First-principles data

ordered Mg$_{0.375}$Cd$_{0.25}$Zn$_{0.375}$O [P3m1] (+1.5% uniaxial deformation along [1$\bar{1}$00]) was studied in PBE+D3, where its calculated direct gap E$_{g}$,dir equals 0.706 eV.
SnC$_{3}$ [P$\bar{4}$m2] was studied in SCAN, where its calculated direct gap E$_{g}$,dir equals 0.870 eV.
Within DFT (PBEsol), Ge$_{2}$Si [Imm2] is found to have a calculated direct gap E$_{g}$,dir of 0.974 eV.
BaPbZr2O6 [Pmm2] (+0.5% uniaxial strain along [010]) was studied in HSE06@PBE, where its calculated direct gap E$_{g}$,dir equals 5.032 eV.
Within HSE03, AsP$_{3}$ [Cm] (remark: doubtful: the step to a band edge, which was taken from another method's bands, may not hold here) is found to have a calculated direct gap E$_{g}$,dir of 0.454 eV.
In3GaTeSe3 [P3m1] (at 1 GPa) was studied in HSE06@PBE, where its calculated direct gap E$_{g}$,dir equals 0.727 eV.
ordered Hf$_{0.5}$Zr$_{0.5}$O$_{2}$ [Pc] (under 5 GPa) was studied in DFT (PBE), where its calculated direct gap E$_{g}$,dir equals 3.935 eV.
Within DFT (PBE), K5RbS6 [Amm2] (-3% biaxial strain in the (100) plane) is found to have a calculated direct gap E$_{g}$,dir of 1.607 eV.